crystal & space group & case & theory & remark & result \\
\hline
LaIr3Ga4 & P4/mmm & 193Ir Mössbauer spectrum & r2SCAN & - & mean IS (vs. metallic Ir) 1.17 mm/s \\
apatite-type Ba5BrO12P3 & - & - & r2SCAN & - & B/G 2.10; longitudinal sound velocity 4.66 km/s; shear wave velocity 2.52 km/s; average acoustic velocity 2.81 km/s; Debye temperature (ΘD) 325 K; κph,min 0.81 W m⁻¹ K⁻¹ \\
SiSeBr & P2/m & - & r2SCAN+rVV10 & - & distance to the convex hull 25 meV per atom; crystal binding energy relative to isolated atoms 3.60 eV/atom; ρ 3.61 g/cc \\
orthorhombic BiSbSe3 & Pnma & - & r2SCAN+rVV10 shifted to the HSE06 gap & - & refractive index n along [100] at λ = 589 nm 4.33; RI at 589 nm (along b) 5.82; refractive index nc at 589 nm 5.13 \\
Fe2Sc2Ta & Cmmm, orthorhombic & - & r2SCAN & - & magnitude of the spin contribution to the iron magnetic moment in the presence of SOC 1.10 Bohr magnetons \\
AuPt5 & P4/mmm, tetragonal & - & r2SCAN & - & CIELAB lightness L* 88; CIELAB a* 0.00; CIE 1976 b* coordinate 5; C* (CIELAB color) 5 \\
Rb2CaHgBr6 & P21/c & - & r2SCAN+rVV10 & - & EFG Vzz (Rb) -1.15 ×10²¹ V/m²; Rb-site field-gradient asymmetry parameter 0.97; magnitude of the Rb quadrupole coupling constant 3.72 MHz; highest Rb NQR frequency 2.13 MHz; EFG Vzz (Ca) 0.40 ×10²¹ V/m²; Ca-site field-gradient asymmetry parameter 0.76 \\
YTiO3 & Cc & - & r2SCAN+U & - & distance between the nearest titanium and oxygen atoms 1.92 Å; distance between the nearest yttrium and oxygen atoms 2.23 Å \\
BrINi2Y2 & P3m1, trigonal & - & r2SCAN+rVV10 & - & density of states at the Fermi level with spin-orbit coupling 0.60 per eV per atom \\
BNaO14S4 & P21/c, monoclinic & - & r2SCAN shifted to the HSE06 gap & - & n∞ 1.52; optical permittivity ε_opt 2.31; 589 nm refractive index 1.53; zero-frequency electronic birefringence Δn(0) 0.016; birefringence (λ = 589 nm) 0.016; reciprocal dispersive power 79 \\
Y6IrZn5 & Cmmm & - & r2SCAN & - & absorption cross section per unit volume of a small sphere in water from 400 to 700 nm 17 μm²/μm³; absorption cross section per unit volume of a small sphere in water from 700 to 1350 nm 7.2 μm²/μm³ \\
Ba2IrO3 & Immm, orthorhombic & - & r2SCAN & - & visible light transmittance of a 10 nm film 80 %; spectral width of the hyperbolic regime 1.97 eV; mean imaginary part of the interband dielectric function from 800 to 2500 nm 0.36 \\
Li4Eu3Bi4 & Immm & - & r2SCAN+rVV10 & - & ρ × λ (worst axis) 129 ×10⁻¹⁶ Ω m²; current spin polarization -3 % \\
Au5InMg4 & P4/mmm, tetragonal & - & r2SCAN & - & Im ε_inter at ħω = 3 eV 3.6; Im ε_inter at ħω = 5 eV 2.8 \\
Br8Co2Cs3K & P-3m1, trigonal & - & r2SCAN+U+rVV10 & - & conduction-band effective mass 24.00 m_0 \\
As2CuLa2O2Pd & P-4m2, tetragonal & - & r2SCAN & - & number of 3d electrons per copper atom in filled states 9.7; occupied Cu 3d band center relative to the Fermi level -3.17 eV; number of 4s electrons per arsenic atom in filled states 1.7; occupied As 4s band center relative to the Fermi level -11.36 eV; number of 4p electrons per arsenic atom in filled states 3.8; occupied As 4p band center relative to the Fermi level -3.28 eV \\
NiPt2Sc4Zn & R-3m, rhombohedral & - & r2SCAN & - & EFG Vzz (Ni) 0.32 ×10²¹ V/m²; Ni-site field-gradient asymmetry parameter 0.00; magnitude of the Ni quadrupole coupling constant 1.26 MHz; highest Ni NQR frequency 0.632 MHz; EFG Vzz (Zn) -0.48 ×10²¹ V/m²; Zn-site field-gradient asymmetry parameter 0.00 \\
C8H20Br4N2Pb & P21/c, monoclinic & - & HSE06 & - & calculated min. direct gap 3.23 eV; calculated band gap with SOC 2.31 eV; calculated spin-orbit-corrected direct band-gap energy 2.31 eV \\
NaBiVCl6 & P-31c & - & r2SCAN+U+rVV10 & - & in-plane (ab) electron effective mass 2.8 m_0; electron effective mass along [001] 7.0 m_0 \\
Cl6Fr2Np & P-3m1, trigonal & - & r2SCAN+rVV10 & - & volume 32.6 A^3/atom \\
FeHfMnTa & P4mm, tetragonal & - & r2SCAN & - & largest sphere-integrated spin magnetisation 1.03 Bohr magnetons \\
Ca2CdCl2O2 & C2/m, monoclinic & - & r2SCAN & - & shear modulus μ 23.0 GPa; E-modulus 60.6 GPa; Poisson's ratio ν 0.31; ρ 3.52 g/cc; incompressibility K 53.5 GPa; elastic anisotropy index Aᵁ 0.80 \\
La2GaSbO7 & Imma & 121Sb Mössbauer spectrum & r2SCAN & - & Sb isomer shift δ (vs. InSb) 7.69 mm/s; Mössbauer quadrupole coupling of antimony -5.53 mm/s; EFG Vzz (Sb) 12.6 ×10²¹ V/m²; Sb-site field-gradient asymmetry parameter 0.19 \\
F6VY & Fm-3m, cubic & - & r2SCAN+U & - & linear pressure coefficient of Eg -12.8 meV/GPa; calculated volume deformation potential of the band gap aV 1.19 eV; calculated volume deformation potential of the minimum direct band gap 0.66 eV; slope of ln(magnetic moment) vs. ln(volume) 0.04; incompressibility K 93.0 GPa \\
InSc2Sn2 & P4/mbm, tetragonal & - & r2SCAN & - & magnitude of the In quadrupole coupling constant 60.6 MHz; highest In NQR frequency 10.1 MHz; EFG Vzz (Sn) -16.7 ×10²¹ V/m²; Sn-site field-gradient asymmetry parameter 0.10 \\
Ca12Cu6Ga & Im-3, cubic & - & r2SCAN & - & closest Cu–Cu contact distance 2.37 Å; distance between the nearest calcium and copper atoms 2.92 Å; distance between the nearest calcium and gallium atoms 3.56 Å \\
C14H12CoN4O5 & C2/m, monoclinic & - & r2SCAN+rVV10 & - & depth of the other spin channel's band edge below the valence band maximum 0.35 eV; energy of the other spin channel's band edge above the conduction band minimum 0.01 eV \\
Ga3Rh4SnSr2 & P-4m2, tetragonal & - & r2SCAN & - & C11 146 GPa; C12 67.5 GPa; C13 88.9 GPa; C33 136 GPa; C44 31.3 GPa; C66 37.0 GPa \\
ClH4N & P63mc, hexagonal & - & r2SCAN+rVV10 & - & m*_DOS (electrons) 0.57 m_0; effective density of states for electrons at T = 300 K 1.1e+19 cm^-3; CB1–CB2 separation 1.82 eV; effective mass of a hole (m*h) 41 m_0; mdh* 41 m_0; effective density of states in the valence band at 300 K 6.7e+21 cm^-3 \\
K2Tb2US6 & C2/m & - & r2SCAN+rVV10 shifted to the HSE06 gap & 4f levels left out & photon energy at which the direct absorption coefficient reaches 1 μm⁻¹ 2.90 eV; calculated optical absorption onset relative to Eg 0.09 eV; photon energy at which the direct absorption coefficient reaches 10 μm⁻¹ 4.53 eV; optical absorption coefficient for vertical transitions at a wavelength of 589 nm 0.00 per μm; theoretical maximum power conversion efficiency of a 0.5 μm thick solar cell from direct absorption 3.5 % \\
F5SrY & C2/c, monoclinic & - & r2SCAN & - & C44 29.6 GPa; C55 56.7 GPa; C66 22.0 GPa; C15 13.8 GPa; C25 11.7 GPa; C35 10.2 GPa \\
YAl3N4 & Cm & - & GW (G₀W₀@r2SCAN) & - & calculated min. direct gap 4.68 eV; QP renormalization factor Z_VBM 0.78; Z_CBM 0.82; calculated band gap with SOC 4.10 eV; calculated spin-orbit-corrected direct band-gap energy 4.68 eV \\